DFT results

TiO₂ (rutile, 16 f.u.) with Sc-for-Ti substitution (×3) and interstitial Sc (×1) (lowest-energy configuration found, relaxed to zero stress, space group P1, parent rutile axes with a ≤ b) was studied in r2SCAN+rVV10 (remark: this method missed its lab check; the rutile cell can't hold a distortion that may lower it; undoped rutile TiO2 comes out much too soft), where its relative weight of the soft mode in the phonon part of the permittivity (E ∥ c) equals 0.18.